Computed values

With WC, we obtain for ordered Zn0.8Cd0.2S0.8Se0.2 (space group I-4, no. 82) a computed band-gap energy of 1.71 eV.
With r2SCAN+SOC, we obtain for a neutral Ag antisite on the P site (site 1 of 3) in Sr2AgCu3P4 (space group P-4m2, no. 115) (30-atom cell, μi = μi(pure element)) (remark: doubtful: it includes the strain energy of another functional's geometry) a defect formation energy of 0.34 eV.